DFT results

formula; symmetry; case; theory; remark; result
trigonal Zn₄Mg₂SeTe₅; P3m1, no. 156; neutral zinc antisite on the magnesium site (site 1 of 2), supercell of 36 atoms; r2SCAN meta-GGA; -; "mean outward relaxation of the nearest neighbours around the defect -0.106 Å; largest displacement of a host atom 0.172 Å"
tetragonal HfSe₄; P4/mcc, no. 124; -; optB88-vdW; -; average DOS within approximately ±0.4 eV of the Fermi level 0.151 states/eV per atom
orthorhombic Sn₄Zn(110); Ccce, no. 68; 11.3-Å-thick slab; r2SCAN meta-GGA; -; average DOS within approximately ±0.2 eV of the Fermi level 0.368 states/eV per atom
In2Ga3AsSb4; Imm2; (100) surface, 4.4 Å film; HSE06 hybrid DFT; doubtful: it includes the strain energy of another functional's geometry; surface energy σ 0.38 J/m2